- amorphous mixed oxide of indium, gallium and zinc in the atomic proportions 5:1:6, In atom (neighbours O at 2.09, 2.13, 2.19, 2.29, 2.45 and 2.54 Å; nearest metal Zn at 2.98 Å; 5.24 Å from the defect) at an O vacancy (charge +1; the missing O was bonded to 1 In and 3 Zn; nearest metals In at 2.0 Å, Zn at 2.4 Å, Zn at 2.5 Å, Zn at 2.7 Å and Zn at 3.7 Å): r2SCAN (remark: a learned potential made the glass; this form is never the stable one in HSE06) net s spin on the atom (in its PAW sphere) 0.001 electrons, net p spin on the atom (in its PAW sphere) 0.001 electrons, net d spin on the atom (in its PAW sphere) 0.000 electrons
- low-density amorphous structure of InGaZnO4 at 5.24 grams per cubic centimetre, Ga atom (neighbours O at 1.81, 1.81 and 1.88 Å; nearest metal Zn at 2.54 Å; 3.49 Å from the defect) at an O vacancy holding one H (charge 0; as H on metal; the missing O was bonded to 1 In and 2 Zn; nearest metals Zn at 1.9 Å, In at 2.4 Å, Zn at 2.9 Å, Ga at 3.1 Å and Ga at 3.4 Å): HSE06 on r²SCAN geometries (remark: a learned potential made the glass; the structure isn't a minimum in HSE06; this form is never the stable one in HSE06) net s spin on the atom (in its PAW sphere) 0.051 electrons, net p spin on the atom (in its PAW sphere) 0.107 electrons, net d spin on the atom (in its PAW sphere) 0.020 electrons
- amorphous mixed oxide of indium, gallium and zinc in the atomic proportions 2:1:1, H atom (neighbours In at 1.95 Å (which has 4 O), In at 2.03 Å (6 O); nearest O at 2.60 and 2.66 Å) at an O vacancy holding one H (charge 0; as H on metal; the missing O was bonded to 3 In and 1 Zn; nearest metals In at 1.8 Å, Zn at 2.1 Å, In at 2.2 Å, In at 2.4 Å and Ga at 3.3 Å): LAK on r²SCAN geometries (remark: a learned potential made the glass; it may ionize in a larger cell; this form is never the stable one in HSE06) net s spin on the atom (in its PAW sphere) 0.055 electrons
- amorphous mixed oxide of indium, gallium and zinc in the atomic proportions 1:3:6, Ga atom (neighbours O at 1.92, 1.92, 1.94, 1.95 and 1.97 Å; nearest metal Ga at 2.84 Å; 4.21 Å from the defect) at an O vacancy (charge +1; the missing O was bonded to 1 Ga and 3 Zn; nearest metals Ga at 1.6 Å, Zn at 2.0 Å, Zn at 2.0 Å, Zn at 2.6 Å and Zn at 3.5 Å): HSE06 on r²SCAN geometries (remark: a learned potential made the glass; this form is never the stable one in HSE06) net s spin on the atom (in its PAW sphere) 0.002 electrons, net p spin on the atom (in its PAW sphere) 0.002 electrons, net d spin on the atom (in its PAW sphere) 0.002 electrons
- am-Ga2O3, Ga atom (neighbours O at 1.89, 1.92, 2.09 and 2.09 Å; nearest metal Ga at 3.05 Å; 1.76 Å from the defect) with the most spin in its sphere at an O vacancy holding one H (charge 0; as H on metal; the missing O was bonded to 3 Ga; nearest metals Ga at 1.8 Å, Ga at 1.8 Å, Ga at 2.5 Å, Ga at 3.1 Å and Ga at 3.4 Å): r2SCAN (remark: a learned potential made the glass; this form is never the stable one in HSE06) net s spin on the atom (in its PAW sphere) 0.137 electrons, net p spin on the atom (in its PAW sphere) 0.095 electrons, net d spin on the atom (in its PAW sphere) 0.005 electrons
- amorphous In-Ga-Zn oxide (In:Ga:Zn = 2:1:3), Zn atom (neighbours O at 1.89, 1.96 and 1.98 Å; nearest metal In at 2.77 Å; 1.91 Å from the defect) with the most spin in its sphere at an O vacancy (charge +1; the missing O was bonded to 3 In and 1 Zn; nearest metals Zn at 1.9 Å, In at 2.1 Å, In at 2.6 Å, In at 2.6 Å and In at 3.2 Å): LAK on r²SCAN geometries (remark: a learned potential made the glass; it may ionize in a larger cell; this form is never the stable one in HSE06) net s spin on the atom (in its PAW sphere) 0.068 electrons, net p spin on the atom (in its PAW sphere) 0.068 electrons, net d spin on the atom (in its PAW sphere) 0.004 electrons
- amorphous mixed oxide of indium, gallium and zinc in the atomic proportions 2:3:1, In atom (neighbours O at 2.06, 2.10, 2.10, 2.12 and 2.27 Å; nearest metal Zn at 2.99 Å; 5.24 Å from the defect) at an O vacancy (charge +1; the missing O was bonded to 2 Ga and 1 Zn; nearest metals Ga at 1.8 Å, Zn at 2.1 Å, Ga at 2.2 Å, Zn at 2.8 Å and Ga at 3.2 Å): r2SCAN (remark: a learned potential made the glass; it may ionize in a larger cell; this form is never the stable one in HSE06) net s spin on the atom (in its PAW sphere) 0.005 electrons, net p spin on the atom (in its PAW sphere) 0.003 electrons, net d spin on the atom (in its PAW sphere) 0.001 electrons
- amorphous mixed oxide of indium, gallium and zinc in the atomic proportions 1:1:2, H atom (neighbours Zn at 1.67 Å (which has 3 O), Zn at 1.68 Å (4 O); nearest O at 2.91 and 2.95 Å) at an O vacancy holding one H (charge 0; as H on metal; the missing O was bonded to 1 In and 2 Zn; nearest metals Zn at 1.8 Å, Zn at 2.2 Å, Zn at 2.8 Å, In at 3.0 Å and Zn at 3.3 Å): HSE06 on r²SCAN geometries (remark: a learned potential made the glass; it may ionize in a larger cell; this form is never the stable one in HSE06) net s spin on the atom (in its PAW sphere) 0.006 electrons
- amorphous In-Zn-O with In:Zn = 1:2, O atom (neighbours Zn at 1.91 Å (which has 4 O), Zn at 2.00 Å (4 O), In at 2.21 Å (6 O), In at 2.48 Å (7 O); 2.75 Å from the defect) with the most spin in its sphere at interstitial H (charge 0; as H on metal; nearest metals Zn at 1.7 Å, Zn at 1.8 Å, Zn at 2.9 Å, In at 3.1 Å and Zn at 3.2 Å): r2SCAN (remark: a learned potential made the glass; this form is never the stable one in HSE06) net s spin on the atom (in its PAW sphere) 0.004 electrons, net p spin on the atom (in its PAW sphere) 0.162 electrons
- amorphous In-Ga-Zn oxide (In:Ga:Zn = 1:3:2), O atom (neighbours Ga at 1.85 Å (which has 3 O), Ga at 1.87 Å (4 O), In at 2.13 Å (5 O); 3.13 Å from the defect) at an O vacancy holding one H (charge 0; as H on metal; the missing O was bonded to 2 Ga and 1 Zn; nearest metals Ga at 1.7 Å, Ga at 1.8 Å, Zn at 2.0 Å, Ga at 3.5 Å and Zn at 3.6 Å): HSE06 on r²SCAN geometries (remark: a learned potential made the glass; this form is never the stable one in HSE06) net s spin on the atom (in its PAW sphere) 0.007 electrons, net p spin on the atom (in its PAW sphere) 0.053 electrons
- amorphous Ga-Zn-O with Ga:Zn = 1:5, Ga atom (neighbours O at 1.84, 1.84 and 1.85 Å; H at 1.73 Å; nearest metal Zn at 2.78 Å; 1.73 Å from the defect) at an O vacancy holding one H (charge 0; as H on metal; the missing O was bonded to 2 Ga and 1 Zn; nearest metals Ga at 1.9 Å, Ga at 2.0 Å, Ga at 2.5 Å, Zn at 2.5 Å and Zn at 3.1 Å): r2SCAN (remark: a learned potential made the glass; this form is never the stable one in HSE06) net s spin on the atom (in its PAW sphere) 0.002 electrons, net p spin on the atom (in its PAW sphere) 0.004 electrons, net d spin on the atom (in its PAW sphere) 0.000 electrons
- amorphous In-Ga-O with In:Ga = 1:1, O atom (neighbours Ga at 1.82 Å (which has 4 O), Ga at 1.90 Å (3 O), In at 2.14 Å (4 O); 2.92 Å from the defect) at an O vacancy (charge +1; the missing O was bonded to 3 Ga; nearest metals Ga at 1.9 Å, Ga at 2.1 Å, Ga at 2.3 Å, Ga at 3.3 Å and In at 3.4 Å): r2SCAN (remark: a learned potential made the glass; the structure isn't a minimum in HSE06; it may ionize in a larger cell; this form is never the stable one in HSE06) net s spin on the atom (in its PAW sphere) 0.008 electrons, net p spin on the atom (in its PAW sphere) 0.038 electrons
- amorphous Ga-Zn-O with Ga:Zn = 1:1, O atom (neighbours Ga at 1.86 Å (which has 4 O), Ga at 1.88 Å (4 O), Ga at 1.92 Å (3 O); 3.09 Å from the defect) at an O vacancy (charge +1; the missing O was bonded to 2 Ga and 1 Zn; nearest metals Ga at 1.8 Å, Zn at 2.2 Å, Ga at 2.9 Å, Zn at 2.9 Å and Ga at 3.2 Å): LAK on r²SCAN geometries (remark: a learned potential made the glass; this form is never the stable one in HSE06) net s spin on the atom (in its PAW sphere) 0.006 electrons, net p spin on the atom (in its PAW sphere) 0.037 electrons
- amorphous mixed oxide of indium, gallium and zinc in the atomic proportions 3:1:1, H atom (neighbours In at 1.77 Å (which has 4 O), Ga at 2.02 Å (4 O); nearest O at 2.36 and 2.60 Å) at an O vacancy holding two H (charge +1; as two H on metals; the missing O was bonded to 1 In and 3 Zn; nearest metals Zn at 2.0 Å, Zn at 2.1 Å, In at 2.2 Å, Zn at 2.8 Å and Zn at 3.3 Å): r2SCAN (remark: a learned potential made the glass; the structure isn't a minimum in HSE06; this form is never the stable one in HSE06) net s spin on the atom (in its PAW sphere) 0.039 electrons
- amorphous In-Ga-O with In:Ga = 1:5, O atom (neighbours Ga at 1.89 Å (which has 4 O), Ga at 2.02 Å (4 O), Ga at 2.10 Å (6 O), In at 2.26 Å (5 O); 2.62 Å from the defect) at an O vacancy (charge +1; the missing O was bonded to 1 In and 2 Ga; nearest metals Ga at 1.9 Å, In at 2.2 Å, Ga at 2.4 Å, Ga at 3.4 Å and Ga at 3.7 Å): LAK on r²SCAN geometries (remark: a learned potential made the glass; this form is never the stable one in HSE06) net s spin on the atom (in its PAW sphere) 0.012 electrons, net p spin on the atom (in its PAW sphere) 0.079 electrons
- amorphous mixed oxide of indium, gallium and zinc in the atomic proportions 1:1:4, Ga atom (neighbours O at 1.79, 1.87, 1.87 and 1.90 Å; nearest metal Ga at 3.03 Å; 4.38 Å from the defect) at an O vacancy (charge +1; the missing O was bonded to 1 In, 1 Ga and 2 Zn; nearest metals Ga at 1.8 Å, Zn at 2.2 Å, In at 2.5 Å, Zn at 2.6 Å and Zn at 3.2 Å): HSE06 on r²SCAN geometries (remark: a learned potential made the glass; this form is never the stable one in HSE06) net s spin on the atom (in its PAW sphere) 0.006 electrons, net p spin on the atom (in its PAW sphere) 0.006 electrons, net d spin on the atom (in its PAW sphere) 0.002 electrons
- amorphous mixed oxide of indium, gallium and zinc in the atomic proportions 1:2:1, H atom (neighbours Zn at 1.69 Å (which has 4 O); nearest O at 2.30 and 2.34 Å) with the most spin in its sphere at interstitial H (charge 0; as H on metal; nearest metals Zn at 1.7 Å, Zn at 2.6 Å, Ga at 2.9 Å, Ga at 3.2 Å and Zn at 3.3 Å): LAK on r²SCAN geometries (remark: a learned potential made the glass; the structure isn't a minimum in HSE06; this form is never the stable one in HSE06) net s spin on the atom (in its PAW sphere) 0.246 electrons
- amorphous mixed oxide of indium, gallium and zinc in the atomic proportions 4:2:3, Zn atom (neighbours O at 1.93, 1.95, 1.96 and 1.99 Å; nearest metal Zn at 2.99 Å; 4.02 Å from the defect) at interstitial H (charge 0; as H on metal; nearest metals Zn at 1.8 Å, Ga at 2.6 Å, Zn at 2.8 Å, In at 2.8 Å and In at 3.1 Å): r2SCAN (remark: a learned potential made the glass; the structure isn't a minimum in HSE06; this form is never the stable one in HSE06) net s spin on the atom (in its PAW sphere) 0.000 electrons, net p spin on the atom (in its PAW sphere) 0.003 electrons, net d spin on the atom (in its PAW sphere) 0.007 electrons
- amorphous Ga-Zn-O with Ga:Zn = 5:1, Ga atom (neighbours O at 1.84, 1.93, 1.93, 1.94 and 2.15 Å; nearest metal Ga at 2.87 Å; 2.54 Å from the defect) at interstitial H (charge 0; as H on metal; nearest metals Zn at 1.8 Å, Zn at 2.3 Å, Ga at 2.5 Å, Ga at 2.9 Å and Ga at 3.1 Å): LAK on r²SCAN geometries (remark: a learned potential made the glass; this form is never the stable one in HSE06) net s spin on the atom (in its PAW sphere) -0.002 electrons, net p spin on the atom (in its PAW sphere) -0.003 electrons, net d spin on the atom (in its PAW sphere) 0.000 electrons
- amorphous mixed oxide of indium, gallium and zinc in the atomic proportions 3:2:1, In atom (neighbours O at 2.08, 2.10, 2.17, 2.18 and 2.29 Å; nearest metal In at 3.20 Å; 2.25 Å from the defect) at an O vacancy (charge +1; the missing O was bonded to 3 In and 1 Ga; nearest metals Ga at 1.8 Å, In at 2.3 Å, In at 2.6 Å, In at 2.7 Å and In at 3.7 Å): HSE06 on r²SCAN geometries (remark: a learned potential made the glass; this form is never the stable one in HSE06) net s spin on the atom (in its PAW sphere) 0.021 electrons, net p spin on the atom (in its PAW sphere) 0.015 electrons, net d spin on the atom (in its PAW sphere) 0.006 electrons
- amorphous mixed oxide of indium, gallium and zinc in the atomic proportions 3:1:2, In atom (neighbours O at 2.02, 2.05, 2.14, 2.25, 2.43 and 2.46 Å; nearest metal Ga at 3.09 Å; 3.33 Å from the defect) at interstitial H (charge 0; as H on metal; nearest metals Zn at 1.7 Å, Zn at 1.9 Å, Zn at 2.7 Å, In at 3.0 Å and Zn at 3.1 Å): HSE06 on r²SCAN geometries (remark: a learned potential made the glass; the structure isn't a minimum in HSE06; this form is never the stable one in HSE06) net s spin on the atom (in its PAW sphere) -0.001 electrons, net p spin on the atom (in its PAW sphere) -0.001 electrons, net d spin on the atom (in its PAW sphere) 0.000 electrons
- amorphous In-Ga-Zn oxide (In:Ga:Zn = 1:4:1), Ga atom (neighbours O at 1.83, 1.85, 1.87 and 1.94 Å; nearest metal Zn at 2.78 Å; 4.77 Å from the defect) at an O vacancy (charge +1; the missing O was bonded to 1 Ga and 2 Zn; nearest metals Zn at 1.6 Å, Ga at 2.0 Å, Zn at 2.2 Å, Ga at 3.2 Å and In at 3.6 Å): HSE06 on r²SCAN geometries (remark: a learned potential made the glass; this form is never the stable one in HSE06) net s spin on the atom (in its PAW sphere) 0.002 electrons, net p spin on the atom (in its PAW sphere) 0.003 electrons, net d spin on the atom (in its PAW sphere) 0.001 electrons
- amorphous Ga-Zn oxide (Ga:Zn = 1:2), Ga atom (neighbours O at 1.78, 1.86 and 1.87 Å; nearest metal Ga at 2.88 Å; 1.71 Å from the defect) with the most spin in its sphere at an O vacancy (charge +1; the missing O was bonded to 2 Ga and 1 Zn; nearest metals Ga at 1.7 Å, Ga at 1.7 Å, Zn at 2.2 Å, Zn at 2.7 Å and Zn at 3.6 Å): LAK on r²SCAN geometries (remark: a learned potential made the glass; this form is never the stable one in HSE06) net s spin on the atom (in its PAW sphere) 0.045 electrons, net p spin on the atom (in its PAW sphere) 0.081 electrons, net d spin on the atom (in its PAW sphere) 0.012 electrons
- amorphous mixed oxide of indium, gallium and zinc in the atomic proportions 2:2:1, In atom (neighbours O at 2.08, 2.09, 2.18, 2.27, 2.27 and 2.27 Å; H at 2.35 Å; nearest metal In at 3.16 Å; 2.35 Å from the defect) at interstitial H (charge 0; as H on metal; nearest metals In at 2.3 Å, Ga at 2.3 Å, In at 2.4 Å, Ga at 2.4 Å and Ga at 2.9 Å): r2SCAN (remark: a learned potential made the glass; this form is never the stable one in HSE06) net s spin on the atom (in its PAW sphere) -0.005 electrons, net p spin on the atom (in its PAW sphere) -0.004 electrons, net d spin on the atom (in its PAW sphere) 0.003 electrons